Simulation summary

BaSc2TiO6 (R32)
functional: vdW-DF-C09
remark: doubtful: it includes the strain energy of another functional's geometry
formation energy: -3.5 eV per atom

CaSrMn2O6 (P4/mmm)
functional: PBE
remark: not the ground state
formation energy: -2.2 eV per atom